Simulation summary

Within mTASK, the orthorhombic S2 Te1 Tl2 (110) surface in #36 (17.8 Å thick film) is found to have an ionization energy of 4.4 eV.
The (100) surface of MgHgS2 in Pna21 (14.2 Å film) was studied in DFT (PBEsol), where its ionization energy equals 6.0 eV.
Within N12, the orthorhombic B2 Ga1 P3 (100) surface in #44 (8.4 Å thick film) is found to have an ionization energy of 5.3 eV.
the triclinic Fr1 Ga1 S1 Se1 (110) surface in #2 (10.6 Å thick film) was studied in r2SCAN meta-GGA, where its ionization energy equals 5.2 eV.
the trigonal Al2 Ga1 N3 (10-10) surface in #157 (14.1 Å thick film) was studied in r2SCAN meta-GGA, where its ionization energy equals 6.0 eV.
the rhombohedral Br3 Ge1 In1 (10-10) surface in #148 (8.4 Å thick film) was studied in DFT (PBEsol), where its ionization energy equals 5.5 eV.
the monoclinic Cd1 O3 Sn1 Zn1 (010) surface in #11 (6.6 Å thick film) was studied in DFT (PBEsol), where its ionization energy equals 5.0 eV.
the orthorhombic La2 O1 Se2 (110) surface in #36 (4.0 Å thick film) was studied in HSE06 hybrid DFT, where its ionization energy equals 4.9 eV.
Within HSE12, the rhombohedral Cd4 Hg1 S2 Se3 (11-20) surface in #160 (4.2 Å thick film) is found to have an ionization energy of 6.5 eV.
Within r2SCAN meta-GGA, the monoclinic Hg3 S2 Se1 (010) surface in #9 (6.3 Å thick film) is found to have an ionization energy of 5.7 eV.
The (100) surface of AgBiSF2 in Cmcm (7.6 Å film) was studied in HSE03, where its ionization energy equals 6.8 eV.
The (001) surface of Rb2CdF4 in I4/mmm (13.8 Å film) was studied in DFT (PBEsol), where its ionization energy equals 5.8 eV.
Within MS-PBEl, the trigonal Cl6 Li1 Ti1 Tl2 (10-10) surface in #164 (11.9 Å thick film) is found to have an ionization energy of 4.5 eV.
A sheet of CrSiTe3 in R-3 (2 layers) was studied in rSCAN, where its ionization energy equals 5.2 eV.
Within BLYP, the orthorhombic S1 Se2 Sr3 (010) surface in #71 (12.3 Å thick film) is found to have an ionization energy of 4.3 eV.
Within HSE06+D3, a sheet of HfTiSSe3 in C2/m (1 layer) is found to have an ionization energy of 5.9 eV.
The (100) surface of stannite Cu2CdGeSe4 in I-42m (8.6 Å film) was studied in DFT (PBEsol), where its ionization energy equals 5.5 eV.
the rhombohedral Cd1 In1 S1 Sb1 (11-20) surface in #160 (6.6 Å thick film) was studied in PBEsol+D3(BJ), where its ionization energy equals 5.1 eV.
the tetragonal Hg1 Te5 Zn4 (100) surface in #119 (6.5 Å thick film) was studied in WC, where its ionization energy equals 5.1 eV.
the monoclinic Ca2 Cr1 Nb1 O6 (010) surface in #14 (5.5 Å thick film) was studied in DFT (PBEsol) (remark: not the ground state), where its ionization energy equals 3.5 eV.
the monoclinic N2 S2 Sr5 (010) surface in #12 (9.7 Å thick film) was studied in HISS, where its ionization energy equals 3.6 eV.
the tetragonal Ba1 O1 Sb2 Sr3 (100) surface in #107 (5.0 Å thick film) was studied in BLYP+D3, where its ionization energy equals 1.5 eV.
A 2D form of trigonal In1 Sb1 Se3 in #156 (2-layer-thick film) was studied in r2SCAN+D3(BJ)-ATM (remark: doubtful), where its ionization energy equals 5.0 eV.
Within r2SCAN+D3(BJ), a neutral missing selenium atom (V<sub>Se</sub>) (next to 1 Mo and 2 Nb) in a sheet of Mo2 Nb1 Se6 (simulation box of 27 atoms) (remark: doubtful) is found to have an ionization energy of 5.5 eV.